Simulation summary

## OH-functionalized amorphous SiO2 (4.1 groups/nm²), reaction O-H* + SiH3(NiPr2) → O-SiH2(NiPr2)* + H2 (first ligand exchange), 1.45 nm² surface cell
r²SCAN+rVV10 results
remark: one patch of a glass that a learned potential made
highest occupied level of the slab (before the step, relative to vacuum): -8.14 eV
lowest unoccupied level of the slab (before the step, relative to vacuum): -1.94 eV
change in the cell's outward dipole (at the transition state, from the surface before the step): 0.26 e Å